Computed values

[PBEsol+DMFT] orthorhombic TiV₂Co₆Sn₃ in Immm, #71, at 8 gigapascals: long-time d-shell moment in the paramagnet (maximum over sites) = 0.647 μ_B, max. d-shell μ_inst = 1.944 μ_B, quasiparticle mass renormalization = 1.997